First-principles data

| Crystal | Space group | Method | Result |
|---|---|---|---|
| Ba2(PO4)Br | P21/c | r2SCAN meta-GGA | Br 4p electron count per atom (filled states) 5.8; occupied Br 4p band centre relative to the VBM -0.87 eV |
| C18H24N10O12Zn | P-1 | r2SCAN+rVV10 | Zn 3d electron count per atom (filled states) 10; occupied Zn 3d band centre relative to the VBM -3.36 eV; C 2p electron count per atom (filled states) 2.5; occupied C 2p band centre relative to the VBM -4.65 eV; O 2p electron count per atom (filled states) 4.8; occupied O 2p band centre relative to the VBM -2.92 eV |
| Sc-Cu compound Sc2Cu3 | Cmce | r2SCAN meta-GGA | Sc 3d electron count per atom (filled states) 1.9; occupied Sc 3d band center relative to the Fermi level -1.85 eV; Cu 3d electron count per atom (filled states) 9.7; occupied Cu 3d band center relative to the Fermi level -3.43 eV |
| C12H15Cl2NO4 | P-1 | r2SCAN+rVV10 | C 2p electron count per atom (filled states) 2.6; occupied C 2p band centre relative to the VBM -5.41 eV; H 1s electron count per atom (filled states) 0.7; occupied H 1s band centre relative to the VBM -5.85 eV; O 2p electron count per atom (filled states) 4.6; occupied O 2p band centre relative to the VBM -3.50 eV |
| KTlCd2Cl6 | C2/c | r2SCAN+rVV10 | K 3p electron count per atom (filled states) 6.0; occupied K 3p band centre relative to the VBM -11.83 eV; Tl 6s electron count per atom (filled states) 1.9; occupied Tl 6s band centre relative to the VBM -2.99 eV; Tl 6p electron count per atom (filled states) 0.9; Cd 4d electron count per atom (filled states) 10 |
| CrRu6Ga5 | Immm | r2SCAN meta-GGA | Ga 4p electron count per atom (filled states) 2.1; occupied Ga 4p band center relative to the Fermi level -3.81 eV |
| BaCaBe2(BO3)2F2 | P-3c1 | r2SCAN meta-GGA | F 2p electron count per atom (filled states) 5.7; occupied F 2p band centre relative to the VBM -3.15 eV |
| C12H36Cl2MoP4 | I-42m | r2SCAN+rVV10 | Cl 3p electron count per atom (filled states) 5.6; occupied Cl 3p band centre relative to the VBM -3.40 eV |
| C18H22I2N2O7 | C2 | r2SCAN+rVV10 | C 2p electron count per atom (filled states) 2.6; occupied C 2p band centre relative to the VBM -5.13 eV; H 1s electron count per atom (filled states) 0.6; occupied H 1s band centre relative to the VBM -6.55 eV; O 2p electron count per atom (filled states) 4.7; occupied O 2p band centre relative to the VBM -4.15 eV |
| Mg4Rh2SnGe | P-6m2 | r2SCAN meta-GGA | Rh 4d electron count per atom (filled states) 8.7; occupied Rh 4d band center relative to the Fermi level -2.45 eV; Sn 5s electron count per atom (filled states) 1.5; occupied Sn 5s band center relative to the Fermi level -7.99 eV; Sn 5p electron count per atom (filled states) 3.4; occupied Sn 5p band center relative to the Fermi level -3.11 eV |
| yttrium rhodium tin germanide Y2Rh4SnGe3 | P-4m2 | r2SCAN meta-GGA | Y 4d electron count per atom (filled states) 1.9; occupied Y 4d band center relative to the Fermi level -2.56 eV; Rh 4d electron count per atom (filled states) 8.4; occupied Rh 4d band center relative to the Fermi level -2.80 eV; Sn 5s electron count per atom (filled states) 1.3; occupied Sn 5s band center relative to the Fermi level -8.30 eV |
| lanthanum magnesium tin germanide LaMg2SnGe | I4mm | r2SCAN meta-GGA | La 5d electron count per atom (filled states) 2.3; occupied La 5d band center relative to the Fermi level -1.99 eV; La 4f electron count per atom (filled states) 0.2; occupied La 4f band center relative to the Fermi level -1.24 eV; Sn 5s electron count per atom (filled states) 1.5; occupied Sn 5s band center relative to the Fermi level -7.60 eV |
| CaMgNiF6 | P-31c | r2SCAN+U | Ni 3d electron count per atom (filled states) 8.1; occupied Ni 3d band centre relative to the VBM -1.34 eV; F 2p electron count per atom (filled states) 5.8; occupied F 2p band centre relative to the VBM -2.66 eV |
| Rb2BeHfSe4 | Fddd | r2SCAN+rVV10 | Rb 4p electron count per atom (filled states) 6.0; occupied Rb 4p band centre relative to the VBM -10.72 eV; Hf 5d electron count per atom (filled states) 2.8; Se 4p electron count per atom (filled states) 4.7; occupied Se 4p band centre relative to the VBM -1.82 eV |
| Ba2Pt | R-3m | r2SCAN+rVV10 | Ba 5p electron count per atom (filled states) 6.0; occupied Ba 5p band center relative to the Fermi level -14.14 eV; Pt 5d electron count per atom (filled states) 9.5; occupied Pt 5d band center relative to the Fermi level -2.98 eV |
| Fe-Pd compound FePd3 | I4/mmm | r2SCAN meta-GGA | Fe 3d electron count per atom (filled states) 6.4; occupied Fe 3d band center relative to the Fermi level -3.84 eV; Pd 4d electron count per atom (filled states) 9.3; occupied Pd 4d band center relative to the Fermi level -2.89 eV |
| barium silver gold phosphide Ba2AgAuP2 | P-6m2 | r2SCAN+rVV10 | P 3p electron count per atom (filled states) 4.6; occupied P 3p band center relative to the Fermi level -2.83 eV |
| vanadium gold antimonide V2Au3Sb4 | P63/mmc | r2SCAN meta-GGA | V 3d electron count per atom (filled states) 4.1; occupied V 3d band center relative to the Fermi level -1.62 eV; Au 5d electron count per atom (filled states) 9.7; occupied Au 5d band center relative to the Fermi level -5.04 eV; Sb 5s electron count per atom (filled states) 1.7; occupied Sb 5s band center relative to the Fermi level -9.79 eV |
| Cu-Zn compound Cu8Zn3 | C2/m | r2SCAN meta-GGA | Cu 3d electron count per atom (filled states) 9.8; occupied Cu 3d band center relative to the Fermi level -3.23 eV; Zn 3d electron count per atom (filled states) 10; occupied Zn 3d band center relative to the Fermi level -7.73 eV |
| LaNi2Sn2 | P4/nmm | r2SCAN meta-GGA | Sn 5s electron count per atom (filled states) 1.4; occupied Sn 5s band center relative to the Fermi level -7.70 eV; Sn 5p electron count per atom (filled states) 2.9; occupied Sn 5p band center relative to the Fermi level -2.87 eV |
| RbK2SbBr8 | P-1 | r2SCAN+rVV10 | Sb 5p electron count per atom (filled states) 2.4; Br 4p electron count per atom (filled states) 5.4; occupied Br 4p band centre relative to the VBM -1.64 eV |
| YZnAsO | P4/nmm | r2SCAN meta-GGA | Y 4d electron count per atom (filled states) 1.4; occupied Y 4d band centre relative to the VBM -4.55 eV; Zn 3d electron count per atom (filled states) 10; occupied Zn 3d band centre relative to the VBM -7.53 eV; As 4s electron count per atom (filled states) 1.7; occupied As 4s band centre relative to the VBM -10.87 eV |
| Cu2GaSe2S | Cc | r2SCAN meta-GGA | Cu 3d electron count per atom (filled states) 9.6; occupied Cu 3d band center relative to the Fermi level -2.25 eV; Ga 4s electron count per atom (filled states) 1.0; occupied Ga 4s band center relative to the Fermi level -7.89 eV; Ga 4p electron count per atom (filled states) 1.7; Se 4p electron count per atom (filled states) 4.7 |
| Th-Fe compound ThFe5 | P6/mmm | r2SCAN meta-GGA | Th 6d electron count per atom (filled states) 3.2; occupied Th 6d band center relative to the Fermi level -2.67 eV; Th 5f electron count per atom (filled states) 0.6; occupied Th 5f band center relative to the Fermi level -1.62 eV; Fe 3d electron count per atom (filled states) 6.7; occupied Fe 3d band center relative to the Fermi level -2.43 eV |
| TcO2F3 | P-1 | r2SCAN+rVV10 | Tc 4d electron count per atom (filled states) 4.0; occupied Tc 4d band centre relative to the VBM -4.48 eV; O 2p electron count per atom (filled states) 4.3; occupied O 2p band centre relative to the VBM -1.95 eV; F 2p electron count per atom (filled states) 5.5; occupied F 2p band centre relative to the VBM -2.19 eV |
| C16H13NO5 | P-1 | r2SCAN+rVV10 | C 2p electron count per atom (filled states) 2.7; occupied C 2p band centre relative to the VBM -5.28 eV; H 1s electron count per atom (filled states) 0.7; occupied H 1s band centre relative to the VBM -5.76 eV; O 2p electron count per atom (filled states) 4.4; occupied O 2p band centre relative to the VBM -4.24 eV |
| cobalt phosphide Co3P2 | P-4m2 | r2SCAN meta-GGA | Co 3d electron count per atom (filled states) 8.0; occupied Co 3d band center relative to the Fermi level -1.78 eV; P 3p electron count per atom (filled states) 3.6; occupied P 3p band center relative to the Fermi level -4.99 eV |
| KTaI3Cl3 | R3m | r2SCAN+rVV10 | K 3p electron count per atom (filled states) 6.0; occupied K 3p band centre relative to the VBM -13.51 eV; Ta 5d electron count per atom (filled states) 3.4; I 5p electron count per atom (filled states) 5.3; occupied I 5p band centre relative to the VBM -1.55 eV; Cl 3p electron count per atom (filled states) 5.4 |
| calcium platinum gallium oxide Ca2PtGaO6 | P21/c | r2SCAN meta-GGA | O 2p electron count per atom (filled states) 5.0; occupied O 2p band center relative to the Fermi level -2.76 eV |
| scandium indium bismuth oxide Sc4InBiO | Cmcm | r2SCAN meta-GGA | Sc 3d electron count per atom (filled states) 1.8; occupied Sc 3d band center relative to the Fermi level -2.10 eV; In 5s electron count per atom (filled states) 1.3; occupied In 5s band center relative to the Fermi level -6.02 eV; In 5p electron count per atom (filled states) 2.9; occupied In 5p band center relative to the Fermi level -1.83 eV |
| Mo-Rh compound MoRh4 | I4/m | r2SCAN meta-GGA | Mo 4d electron count per atom (filled states) 5.0; occupied Mo 4d band center relative to the Fermi level -3.11 eV; Rh 4d electron count per atom (filled states) 8.2; occupied Rh 4d band center relative to the Fermi level -3.14 eV |
| chromium iridium bromide CrIrBr6 | C2 | r2SCAN+U+rVV10 | Cr 3d electron count per atom (filled states) 4.6; occupied Cr 3d band centre relative to the VBM -2.95 eV; Ir 5d electron count per atom (filled states) 7.6; occupied Ir 5d band centre relative to the VBM -2.27 eV; Br 4p electron count per atom (filled states) 5.3; occupied Br 4p band centre relative to the VBM -3.02 eV |